## the gas-phase dissociation TiCl3(dmp) → TiCl2(dmp) + Cl, dmp: 3-dimethylaminopropyl
r2SCAN-D4//ωB97X-D3(BJ) results
remark: not checked against measurements
energy required to break the bond at T = 0 K: 3.93 eV

## O(2×2)/Ru(0001) surface with hcp-site O at 1/4 ML coverage, I atom (bonded to H, and to Ru of the surface) of intact adsorbed HI, areal coverage of 0.99 per square nanometer
r2SCAN+rVV10 results
remark: at best metastable, as a reacted form is lower
bond distance R(I–H): 1.64 Å
I(adsorbate)-Ru(surface) bond distance: 2.72 Å
perpendicular height above the outermost heavy atom of the adsorbate-free substrate: 1.5 Å

## α-Al2O3, pair made of aluminum-site yttrium and aluminum-site yttrium, net charge +2, spin quantum number 1, approx. C1 local symmetry
PBEsol on HSE06 geometries results
net unpaired spin on all aluminum atoms combined: -0.02 electrons
net unpaired spin on all oxygen atoms combined: 2.00 electrons
net unpaired spin on all yttrium atoms combined: 0.02 electrons

## gaseous HfCl3(Me-amd), name: trichloro(N,N'-dimethylacetamidinato)hafnium
binary-encounter-Bethe (BEB) theory on G0W0 levels//ωB97X-D3(BJ) results
remark: not checked against measurements
electron-impact total ionization cross section (TICS) at 10 eV: 0.134 Å²
electron-impact total ionization cross section (TICS) at 12 eV: 0.846 Å²
electron-impact total ionization cross section (TICS) at 15 eV: 4.42 Å²
electron-impact total ionization cross section (TICS) at 20 eV: 11.2 Å²
electron-impact total ionization cross section (TICS) at 30 eV: 20.7 Å²
electron-impact total ionization cross section (TICS) at 50 eV: 28.2 Å²